HSE06 + transition-state theory with a kT/h prefactor gives oxygen atom at a regular site near the amorphous HfO2/amorphous InGa3Zn2O8 interface (0.7 Å into the amorphous InGa3Zn2O8 from interface 1, total charge +1, reaction: O-H → H on another O, sought towards the channel's middle) (remark: one path at one site in one model; not checked against measurements) a log10 of the ZPE-corrected forward rate constant in s⁻¹ at 125 °C of 5.1, a log10 of the ZPE-corrected forward rate constant in s⁻¹ at 400 °C of 8.5, a decadic logarithm of the ZPVE-corrected rate constant of the reverse reaction in s⁻¹ at 125 °C of 6.7 and a decadic logarithm of the ZPVE-corrected rate constant of the reverse reaction in s⁻¹ at 400 °C of 9.5.
r²SCAN+rVV10 gives SiH2I2 adsorbed on a full inhibitor layer of butanethiol (bound by BuSH → C4H9S* + ½ H2; 6.1 per nm²), less one molecule per cell, on bare Cu(111) (1.48 nm² cell) (remark: not checked against measurements) an energy change on adsorption of the intact molecule (negative if bound) of -0.85 eV.
r²SCAN-D4//ωB97X-D3(BJ) predicts that the gas-phase dissociative electron attachment e⁻ + GeMe3F → GeMe2F⁻ + CH3 (remark: not checked against measurements) has a minimum energy thermochemically required for the reaction at 0 K of 1.56 eV.
DFT-LDA gives polar orthorhombic Hf0.5Zr0.5O2 (space group Pca2_1) with 12.5% of the cations replaced by Al and 6.25% of the anions replaced by F (unstressed, one Hf14Zr14Al4O60F4 special quasi-random structure, single-domain, long axis labelled 1, positive 3 along the polarization relative to the fluorite parent phase) (remark: not checked against measurements; a more distorted form of the stress-free polar phase is lower) a d33,f with in-plane substrate clamping, along c of -4.29 pm/V.
transition-state theory on optB88-vdW//r²SCAN+rVV10 gives the reaction O-H* + MoO2Cl2 → O-MoO2Cl* + HCl at a full inhibitor layer of methanesulfonic acid (bound by MeSO3H + OH* → CH3SO3* + H2O; 3.4 per nm²) on non-crystalline SiO2 with 4.1 surface OH groups per square nanometer (1.45 nm² surface unit cell, gas-phase pressure of 10 Pa) (remark: not checked against measurements; one patch of a glass that a learned potential made; the slab has a lower form; with estimated vibrations) a log10 of the site-normalized net reaction rate in s⁻¹ at 250 °C, with competing channels neglected of -14.0, a log10 of the site-normalized net reaction rate in s⁻¹ at 400 °C, with competing channels neglected of -10.9 and a log10 of the site-normalized net reaction rate in s⁻¹ at 550 °C, with competing channels neglected of -8.9.
r²SCAN+rVV10 predicts that a free-standing (100) slab of antipolar orthorhombic (Pbca) ZrO2 with 12 cation layers (indices in the a, b, c = 10.1, 5.3, 5.1 Å setting, adsorbate-free) (remark: not checked against measurements) has a mean cation Bader charge QB in cation layer 1 from the surface, averaged over the upper and lower faces of 2.58 e, a mean cation Bader charge QB in cation layer 2 from the surface, averaged over the upper and lower faces of 2.67 e, a mean cation Bader charge QB in cation layer 3 from the surface, averaged over the upper and lower faces of 2.68 e, a mean cation Bader charge QB in cation layer 4 from the surface, averaged over the upper and lower faces of 2.68 e, a mean cation Bader charge QB in cation layer 5 from the surface, averaged over the upper and lower faces of 2.68 e and a mean cation Bader charge QB in cation layer 6 from the surface, averaged over the upper and lower faces of 2.68 e.
r²SCAN-D4//ωB97X-D3(BJ) gives the complex between the products Pt(CH2CHCH2)(CH3O) and CH3CHCH2 of the gas-phase Pt(CH2CHCH2)2 + CH3OH protolysis (multiplicity: singlet) (remark: not checked against measurements) a H(298 K) − ΣH(free reactants, 298 K) of -25.5 kJ/mol.
B3LYP-D4/C-PCM predicts that the first intermediate in the aqueous cleavage of the Hf-N bond of Hf(OH)3-NH2 (a cluster model of the oxidised surface of a nitride of Hf) by H2O2 (keeping its O-O bond) (3 further explicit waters, etchant at 1 mol/L, a path on which the metal first binds the new group; at this point: with the bond whole and a new group other than water on the metal) has an interatomic distance r(Hf-N) for the bond to the departing group of 2.395 angstrom.
r²SCAN gives wurtzite GaN with Si on 6.25% of the cation sites and compensating vacancies on 2.08% of the cation sites (stress-free, one quasi-random Ga44Si3N48 cell) (remark: not checked against measurements) a unit-cell dimension a of 3.168 angstrom and a c-axis lattice constant of 5.164 angstrom.
PBEsol ΔSCF on r²SCAN+rVV10 geometries predicts that a C atom (bonded to H and 2 N; C-N 1.33 to 1.34 Å) of intact adsorbed 1,2,4-triazole on (-111)-oriented monoclinic HfO2 after surface hydroxylation (2.3 × 10¹⁴ terminal and 2.3 × 10¹⁴ bridging OH groups/cm²) (coverage = 0.76/nm2) (remark: not checked against measurements) has a core-level C 1s binding-energy shift (relative to C bonded to H and 2 N in gaseous triazole, 1.32 and 1.36 Å from its heavy neighbours) of -0.58 eV.
HSE06 on r²SCAN geometries predicts that a Zn atom (bonded to 5 O; to 4 O without the defect; 3.67 Å from the defect) at an O vacancy (charge 0; the missing O was bonded to 4 In; nearest metals In at 1.5 Å, In at 2.1 Å, In at 2.2 Å, In at 2.6 Å and Zn at 3.7 Å) in amorphous In-Ga-Zn oxide (In:Ga:Zn = 5:1:6) (remark: such values missed their lab check; a learned potential made the glass) has an electric quadrupole interaction constant C_Q(⁶⁷Zn) of -23.3 MHz.
r²SCAN gives F in an interstitial site at the (101) twin boundary of MnP-structured NiSi (one solute per 1.01 nm² of boundary area) (remark: not checked against measurements; the fracture surfaces are metastable) a change in Griffith work of interfacial separation per solute atom (Rice-Wang, negative if embrittling), solute kept at the site where cleavage finds it of -2.58 eV, a work of separation with solute minus that without, per area (solute not moved to another surface site after cleavage) of -0.41 J/m2 and a free surface segregation energy of an interstitial solute relative to bulk NiSi, solute left in place on cleaving (< 0 when bound) of -4.57 eV.
PBE0-D3(BJ)//ωB97X-D3(BJ) predicts that the gas-phase dissociative ionization e⁻ + Al(vinyl)Cl2 → AlCl2 + C2H3⁺ + 2 e⁻ (remark: not checked against measurements) has a minimum energy thermochemically required for the reaction at 0 K of 12.46 eV.
r²SCAN+rVV10 predicts that a Si atom (in BrSi; bonded to Br, and to 3 Rh of the surface) of reacted SiBr4 (split into BrSi (on Rh) and 3 × Br (on Rh)) on bare Rh(111) surface (coverage = 1.01/nm2) (remark: other products may be lower) has a bond distance R(Si–Br) of 2.20 angstrom, a length of the shortest bond from silicon to surface rhodium of 2.24 angstrom, a maximum bond length r_max(Si–Rh_surf) of 2.34 angstrom and a height relative to the topmost heavy atom of the surface before adsorption of 1.7 angstrom.
RPBE//rev-vdW-DF2 gives the bond scission of adsorbed W(OH)F4 that gives WOF4* and H* on tungsten (110) an Ea from the adsorbed reactant of 0.66 eV.
rev-vdW-DF2 gives V substituting for S in a free-standing 2H-MoS2 monolayer (remark: such values missed their lab check) a trap level Et − Ev (1+/0) of 0.20 eV, a trap depth Ec − Et (1+/0) of 1.53 eV, a (+1/0) transition level referenced to vacuum of -5.96 eV, a trap level Et − Ev (0/1-) of 1.66 eV, a trap depth Ec − Et (0/1-) of 0.07 eV and a (0/-1) transition level referenced to vacuum of -4.50 eV.
scalar-relativistic r²SCAN gives the Rb–Os pair (neutral atoms, isolated) (lowest state found, positive when the dipole vector (− to +) points toward Os) a dipole moment with the atoms 1.4 Å apart of -0.33 D, a dipole moment with the atoms 1.5 Å apart of -0.44 D, a dipole moment with the atoms 1.6 Å apart of -1.04 D, a dipole moment with the atoms 1.8 Å apart of -2.46 D, a dipole moment with the atoms 2 Å apart of -4.10 D and a dipole moment with the atoms 2.2 Å apart of -6.22 D.
r²SCAN+rVV10//rev-vdW-DF2 predicts that solid IrF6 (molecular crystal, space group Pnma, 4 formula units per primitive cell) (remark: the same calculation in rev-vdW-DF2 missed its lab check on differences between like compounds; melting and decomposition are ignored) has a log₁₀[p_vap(-150 °C)/Pa] of -8.8, a log₁₀[p_vap(-100 °C)/Pa] of -2.4, a log₁₀[p_vap(-50 °C)/Pa] of 1.1, a log₁₀[p_vap(25 °C)/Pa] of 4.1 and a temperature at which the vapour pressure of the solid reaches 1 Torr of 244 K.
B2GP-PLYP-D3(BJ)//ωB97X-D3(BJ) predicts that gaseous Cu(OtBu) (name: (tert-butoxo)copper) (remark: not checked against measurements) has a VIE of 8.43 eV, an AIE of 8.22 eV, a vertical electron affinity EA_v of 0.99 eV, an electron affinity E(optimized neutral) − E(optimized anion) of 1.05 eV and a vertical detachment energy of the anion of 1.18 eV.
HSE06 on r²SCAN geometries predicts that an O atom (neighbours Zn at 1.95 Å (which has 4 O), Zn at 2.01 Å (4 O), Zn at 2.01 Å (3 O), In at 2.08 Å (5 O); 2.77 Å from the defect) at an O vacancy (charge 0; the missing O was bonded to 1 In and 3 Zn; nearest metals Zn at 1.6 Å, Zn at 1.8 Å, In at 1.9 Å, Zn at 3.1 Å and Zn at 3.2 Å) in amorphous In-Zn oxide (In:Zn = 1:3) (remark: such values missed their lab check; a learned potential made the glass; it may ionize in a larger cell) has a ¹⁷O quadrupole coupling C_Q (eQV_zz/h) of 2.65 MHz and a η (EFG) of 0.14.
B2GP-PLYP-D3(BJ)//ωB97X-D3(BJ) predicts that gaseous SiCl2(OH) (name: dichloro(hydroxo)silicon) (remark: not checked against measurements) has a VIE of 8.86 eV, an AIE of 7.48 eV, a vertical electron affinity EA_v of 1.38 eV, an electron affinity E(optimized neutral) − E(optimized anion) of 2.49 eV and a vertical detachment energy of the anion of 3.52 eV.
BEEF-vdW on rev-vdW-DF2 geometries predicts that an ordered monolayer of the carboxylic acid C19H38O2 (R-COOH → RCOO* + H*, R = octadecyl, H* on a surface anion) on bare α-Al2O3(0001) (3.41 molecules per nm², 2 per cell) (remark: not checked against measurements) has a grafting energy per molecule from the vapour onto the ungrafted surface (favourable when negative) of -3.45 eV.
r²SCAN gives F on O's site next to Ga on Sn's site in rutile SnO2 (P42/mnm) (charge 0) (remark: such values missed their lab check) an initial-state O 1s BE shift vs. pristine bulk (one atom, 2.0 Å from defect center) of -0.01 eV, an O 1s binding-energy shift from the defect-free crystal in the initial-state approximation (average of 2 atoms 2.2 Å from the defect center) of -0.27 eV, an initial-state O 1s BE shift vs. pristine bulk (one atom, 2.4 Å from defect center) of -0.36 eV, an oxygen 1s initial-state core-level shift (CLS) in binding energy with respect to the pristine crystal, for the one atom with the lower value among 2 inequivalent types 3.1 Å from the center of the defect of -0.27 eV, a mean O 1s BE shift vs. defect-free bulk in the initial-state approximation (2 atoms 3.1 Å from the defect centre, higher-valued of 2 groups at this distance) of 0.10 eV and an O 1s binding-energy shift from the defect-free crystal in the initial-state approximation (average of 2 atoms 3.2 Å from the defect center) of 0.15 eV.
scalar-relativistic LDA gives an isolated pair of neutral P and Hg atoms (lowest electronic state found, head-on collision, by centre-of-mass energy) (remark: not checked against measurements) a closest-approach distance at 1 eV of 1.926 angstrom, a closest-approach distance at 3 eV of 1.785 angstrom, a closest-approach distance at 10 eV of 1.569 angstrom, a closest-approach distance at 30 eV of 1.334 angstrom, a closest-approach distance at 100 eV of 1.064 angstrom and a closest-approach distance at 300 eV of 0.833 angstrom.
RPBE predicts that C at the coincidence interface of Al(111) with Al2-terminated α-Al2O3(0001) (Γ = 1/0.83 atoms/nm², 3:1 interface supercell, twisted by 30°, Al2O3 lattice strained 2.8% and 2.8%) (remark: the same calculation in r2SCAN missed its lab check; an idealized interface, with no sites tried inside the Al2O3; the interface's composition is only metastable; a lower, rearranged form isn't counted; the fracture surfaces are metastable; the conductor would break within itself first) has a Rice-Wang ΔW_sep per solute, solute retained on the cleaved Al surface (< 0 embrittling) of 0.33 eV.
HSE06-D3(BJ)//r²SCAN+rVV10 with a CCSD(T) cluster correction gives the reaction Si3H8(g) → SiH(SiH3)2* + H* (dissociative adsorption) at the two atoms of the upper terrace's last dimer (bare Si and bare Si) on Si(001)-(2×1):H surface with SB steps of the rebonded type, bare only at the reaction site (cell cross-section 4.73 nm² parallel to the surface) (remark: r2SCAN+rVV10 missed its lab check on barriers) an activation energy from the adsorbed state of 0.36 eV, a transition-state energy relative to the separated reactants of -0.11 eV, a reverse barrier of 2.43 eV and an overall energy barrier (largest rise from any state to a later one) of 0.36 eV.
GGA-PBEsol gives the band of the umbrella of SiH3 bonded to C (mixed with the bend of SiH bonded to three C; one mode per cell) at the reacting site after the step SiH4(g) → SiH3* + H* (at two bonded surface atoms (bare Si and bare C)) on otherwise H-saturated 4H-SiC(11-20) surface (cell covering 1.1 square nanometres) (remark: not checked against measurements; the product may have lower forms; rough, from few k-points) an in-plane IR intensity per cell (x + y) of 40 km/mol.
RPBE//r²SCAN+rVV10 gives the reaction LaCl* + 2 F* → La vacancy + LaF2Cl(g) at a top La atom (originally bonded to 9 F) on LaF3(0001) facet (simulation cell with a 1.33 nm² cross-section parallel to the surface) (remark: not checked against measurements) a desorption energy of the etching product of 3.03 eV.
r²SCAN-D4//ωB97X-D3(BJ) gives the reaction HSO2(g) → SO2(g) + H(g) (remark: not checked against measurements) a bond strength (BDE, 0 K) of 1.01 eV.
r²SCAN predicts that the Σ33 (714)[11-2] symmetric tilt grain boundary in fcc Ir has a nearest-neighbor Ir-Ir distance (shortest) of 2.39 angstrom.
CCSD(T)//ωB97X-D3(BJ) predicts that TiF2⁺ formation from gas-phase TiF3 (e⁻ + TiF3 → TiF2⁺ + F + 2e⁻) (remark: not checked against measurements) has a minimum energy thermochemically required for the reaction at 0 K of 14.35 eV.
transition-state theory on rev-vdW-DF2//r²SCAN+rVV10 gives the reaction Mo(NMe2)4 → Mo(NMe2)3* + NMe2* (Mo(NMe2)4 = tetrakis(dimethylamido)molybdenum) on pristine Pt(111) (1.07 nm² surface unit cell, gas-phase pressure of 10 Pa) (remark: this method missed its lab check on sticking probabilities; a higher saddle may lie on the way; crowded by its periodic images; its electronic state is in doubt; other bonds change too; the product can fall back, so it assumes a further step that takes 1 s) a log10 of the site-normalized net reaction rate in s⁻¹ at 150 °C, with competing channels neglected of 0.3, a log10 of the site-normalized net reaction rate in s⁻¹ at 250 °C, with competing channels neglected of 0.6, a log10 of the site-normalized net reaction rate in s⁻¹ at 350 °C, with competing channels neglected of 0.8 and a log10 of the site-normalized net reaction rate in s⁻¹ at 450 °C, with competing channels neglected of 0.9.